DFT results

* amorphous InGaZnO4 with a low mass density of 5.24 g cm⁻³, Ga atom (with a share of the trapped electrons; neighbours O at 1.90, 1.91 and 2.06 Å; nearest metal Zn at 2.50 Å; 1.68 Å from the defect) at an O vacancy (charge 0; the missing O was bonded to 2 Ga and 1 Zn; nearest metals Zn at 1.4 Å, Ga at 1.7 Å, Ga at 2.8 Å, Ga at 3.6 Å and In at 3.7 Å): r2SCAN (remark: not checked against measurements; a learned potential made the glass; with the core hole its sign may differ) ΔE_B(Ga 1s, initial state) with respect to the pristine-film Ga average 0.12 eV, initial-state Ga 1s core-level shift (CLS) from the same atom's binding energy in the pristine structure 0.26 eV
* amorphous phase of In-Ga-Zn-O with 1:1:2 cation stoichiometry, Ga atom (bonded to 4 O; 3.76 Å from the defect) at an O vacancy (charge 0; the missing O was bonded to 2 In and 2 Zn; nearest metals Zn at 1.7 Å, In at 1.7 Å, In at 2.3 Å, Zn at 3.0 Å and Ga at 3.5 Å): r2SCAN (remark: not checked against measurements; a learned potential made the glass; the structure isn't a minimum in HSE06; with the core hole its sign may differ) ΔE_B(Ga 1s, initial state) with respect to the pristine-film Ga average -0.47 eV, initial-state Ga 1s core-level shift (CLS) from the same atom's binding energy in the pristine structure -0.02 eV
* amorphous phase of In-Ga-Zn-O with 2:1:1 cation stoichiometry, Ga atom (bonded to 4 O; 3.04 Å from the defect) at an O vacancy (charge +2; the missing O was bonded to 1 In, 2 Ga and 1 Zn; nearest metals Ga at 2.1 Å, Ga at 2.2 Å, In at 2.7 Å, Ga at 3.0 Å and Zn at 3.1 Å): r2SCAN (remark: not checked against measurements; a learned potential made the glass; includes a lasting rearrangement of the glass; without the cell's charged background, about 0.2 eV higher per unit of positive charge; with the core hole its sign may differ) ΔE_B(Ga 1s, initial state) with respect to the pristine-film Ga average -0.01 eV, initial-state Ga 1s core-level shift (CLS) from the same atom's binding energy in the pristine structure 0.05 eV
* amorphous Ga2O3, Ga atom (bonded to 5 O; 3.75 Å from the defect) at an O vacancy (charge 0; the missing O was bonded to 3 Ga; nearest metals Ga at 1.3 Å, Ga at 1.7 Å, Ga at 3.0 Å, Ga at 3.2 Å and Ga at 3.3 Å): r2SCAN (remark: not checked against measurements; a learned potential made the glass; includes a lasting rearrangement of the glass; with the core hole its sign may differ) ΔE_B(Ga 1s, initial state) with respect to the pristine-film Ga average 0.47 eV, initial-state Ga 1s core-level shift (CLS) from the same atom's binding energy in the pristine structure 0.45 eV